GaMn4N2Zn (P-6m2, no. 187) by LDA -> theoretical bandgap 0.00 eV
Al2BGa2P5 (R3m, no. 160), R3m order with 43% unlike pairs by GW (G0W0@r2SCAN) -> theoretical bandgap 1.81 eV
ordered Ca2AsCl0.5I0.5 (R3m, no. 160), R3m order with 20% unlike pairs by HSE06 -> theoretical bandgap 2.18 eV
ordered Cs1.5Na1.5Sb (P3m1, no. 156) by LDA (remark: doubtful: the gap is so narrow that the bands may be crossed or inverted) -> theoretical bandgap 0.04 eV